Simulation summary

Within GW (G0W0@r²SCAN), rhombohedral Ga₄Al₃PAs₆ in R3m (fixed In₄Al₃PAs₆ cell) is found to have a calculated band gap of 1.06 eV.
tetragonal ordered GaAs₀.₅Sb₀.₅ in P4/nmm was studied in DFT (LDA) (remark: doubtful: it includes the strain energy of another functional's geometry), where its energy of formation equals 0.02 eV/atom.
Within DFT (LDA), Ga3Al2AsSb4 in R3m (-2.4% uniaxial strain along [0001]) is found to have a density of states within about 0.2 eV of the Fermi level of 0.054 states/eV per atom.
Within SevenNet-l3i5 (machine-learned potential), Mg8Cu2AlZn in P422 (+1% uniaxial strain along [001]) is found to have a volume of 19.4 Å³/atom.
tetragonal Sr₂PtH₄ in I4/mmm ((001) plane strained biaxially by +2%, remaining dimensions unchanged) was studied in LDA+SOC, where its lowest optical phonon at the zone centre (negative if imaginary) equals 83.31 cm⁻¹.
Within r²SCAN+SOC, CuAl2-type Ta2Ni in I4/mcm (-1% biaxial strain in the (100) plane) is found to have a density of states within about 0.2 eV of the Fermi level of 0.861 states/eV per atom, an energy relative to the unstrained cell of 3.616 meV/atom and a mean in-plane stress, positive in tension of -3.829 GPa.
tetragonal TiNbZr₄Zn₆ in I4/mmm was studied in DFT-HSE06, where its volume equals 17.6 Å³/atom.
trigonal HfMo₃S₆Te₂ in P3m1 was studied in DFT (LDA), where its calculated band gap equals 0.00 eV.